Computed values

formula & system & functional & remark & ΔEB(O 1s, initial state) with respect to the pristine-film O average [eV] & initial-state contribution to the O 1s binding energy shift, referenced to the same atom with no defect present [eV] \\
\hline
amorphous InGaZnO4 (cooled at 3 K/ps) & O atom (bonded to 1 In and 2 Ga; 3.63 Å from the defect) at interstitial H (charge -1; as H on metal; nearest metals Ga at 1.6 Å, Zn at 2.0 Å, Ga at 2.7 Å, Ga at 2.8 Å and Zn at 3.0 Å) & r2SCAN & not checked against measurements; a learned potential made the glass; usually not the lowest form at this charge; without the cell's charged background, about 0.2 eV higher per unit of positive charge; with the core hole its sign may differ & -0.25 & -0.17 \\